- cleavage of the Hf–O bond by HF in water for the Hf(OH)3-OHf(OH)3 cluster model of HfO2, extra explicit H2O: 3, etchant: 1 mol/L, path: alternative to lowest found, mechanism: metal binds incoming group first: ωB97M-V/SMD//B3LYP-D4 (remark: this method missed its lab check; the metal has fewer neighbors than in many solids, so may react far more easily than its film; the metal may hold too few waters; ωB97M-V's barriers on metals are below measured ones; forms with a further bridge, which can be much lower, were left out) Gibbs energy barrier at 25 °C (largest rise from the reactants or any minimum reached first) 58.2 kJ/mol
- the aqueous cleavage of the Ge-Ge bond of GeH2(GeH3)-GeH3 (a cluster model of germanium) by HF2⁻, 4 further explicit waters, etchant at 1 mol/L, direct path with no adduct: PBE0-D3(BJ)/SMD//B3LYP-D4 (remark: this method missed its lab check; rough, as its top isn't a saddle; ωB97M-V's barriers for Ge and SiGe are far above those from measured etch rates) Gibbs energy barrier at 25 °C (largest rise from the reactants or any minimum reached first) 147.7 kJ/mol, log10 of the Eyring rate per bond in s⁻¹ (25 °C, 1 mol/L of etchant) -13.1
- the aqueous cleavage of the Si-N bond of Si(NHSiH3)3-NH2 (a cluster model of silicon nitride) by NH3, 3 further explicit waters, etchant at 1 mol/L, associative path: ωB97M-V/C-PCM//B3LYP-D4 (remark: this method missed its lab check; ωB97M-V's Si-N barriers are far below those from measured etch rates) Gibbs energy barrier at 25 °C (largest rise from the reactants or any minimum reached first) 78.5 kJ/mol, log10 of the Eyring rate per bond in s⁻¹ (25 °C, 1 mol/L of etchant) -1.0
- wet-etch step in which H3PO4 in water breaks the Ge-O bond of Ge(OH)3-OSiH3 (cluster model of the oxide formed on SiGe), 4 extra explicit H2O, [etchant] = 1 M, associative alternative to the lowest pathway found: r2SCAN-D4/SMD//B3LYP-D4 (remark: this method missed its lab check) Gibbs energy barrier at 25 °C (largest rise from the reactants or any minimum reached first) 49.4 kJ/mol